Calculated properties

| compound | symmetry | system | functional | result |
|---|---|---|---|---|
| HfZr$_4$CN$_4$ | No. 107 | As$_\text{N}$ defect (site 2 of 4), 1 in 20 | HSE06 hybrid DFT | density of states within about 0.4 eV of the Fermi level 0.236 states/eV per atom |
| RuRh$_5$Al$_6$ | No. 71 | - | PET-OMat-S (machine-learned potential) | bulk modulus 193 GPa |
| Pt2AgGa | P4/mmm | neutral Pt interstitial, 32-atom cell | DFT (PBEsol) | density of states within about 0.4 eV of the Fermi level 0.286 states/eV per atom |
| Sc$_5$ZrIn$_4$ | No. 123 | (101) slab, 9.7 Å film | r2SCAN+SOC | density of states within about 0.2 eV of the Fermi level 0.949 states/eV per atom |